Calculated properties

DFT (r2SCAN) predicts that In₄Ag₂Ca (Pnma) has an E_f of -0.28 eV/atom. r2SCAN+rVV10 predicts that PuLaK₂S₄ (P2/m) has an E_f of -2.08 eV/atom. DFT (r2SCAN) gives SnAlY (Cmcm) an E_f of -0.56 eV/atom. DFT (r2SCAN) gives Ag₂BaF₆ (C2/c) an E_f of -2.20 eV/atom. DFT (r2SCAN) predicts that Hf2ZrNi4Ge4 (Immm) has an E_f of -0.72 eV/atom. DFT (r2SCAN) gives AlAg₂Sr (Pnma) an E_f of -0.26 eV/atom. DFT (r2SCAN) gives In₂RhNi₂Sc₅ (P4/mbm) an E_f of -0.57 eV/atom. DFT (r2SCAN) predicts that AuIr₂Ta₂ (P4/mbm) has an E_f of -0.47 eV/atom. DFT (r2SCAN) predicts that Ru₂NbHf (P4/mmm) has an E_f of -0.52 eV/atom. r2SCAN+rVV10 gives Y8GeP3Te3 (R-3m) an E_f of -1.57 eV/atom. DFT (r2SCAN) gives AlNbTa₂B₈ (P6/mmm) an E_f of -0.54 eV/atom. DFT (r2SCAN) gives Ga₃AgSr₃ (C2/m) an E_f of -0.43 eV/atom.